First-principles data

Formula & System & Method & Remark & Energy change on moving the solute from a substitutional site in bulk Al to the segregation site [eV] \\
\hline
Zr-doped Σ3 (112)[1$\bar{1}$0] symmetric tilt grain boundary of fcc Al & substituting for Al 1.1 Å from the boundary plane, one solute atom per 0.78 nm² & DFT-r2SCAN & this method missed its lab check; may depend on the cell's size & -0.60 \\